DFT results

Calculations on trigonal NdLiSe2 [P3m1, No. 156] with HSE06 (remark: 4f levels left out) yield a calculated band gap of 2.82 eV. Calculations on ThCl2F2 [I4/m] with r²SCAN+rVV10 yield a calculated band gap of 4.36 eV.